First-principles data

compound & space group & functional & remark & result \\
\hline
GaAlIn₂O₆ & Imm2, #44 & PBEsol & doubtful & hole mass (harmonic mean over directions) 2.299 m_e \\
Pb2HfTiO6 & R3m & TASK & - & calculated smallest direct gap 3.635 eV \\